When a Mn substitutional on B (Mn_B) in zinc-blende boron nitride (charge +1, spin 1/2, about D2d symmetry, nucleus: B with 4 N at 1.56 Å, 5.12 Å from the atom with the most spin, mean of 4 alike) is calculated with HSE06 hybrid DFT (remark: in a test radical the isotropic part was over 25% off the all-electron value), the smallest-magnitude ¹¹B A-tensor principal component is 0.19 MHz, the intermediate-magnitude principal value of the ¹¹B hyperfine tensor is 0.31 MHz, the largest-magnitude principal value of A(¹¹B) is 0.77 MHz and the core spin-polarisation contribution to the ¹¹B Fermi contact term is -0.03 MHz.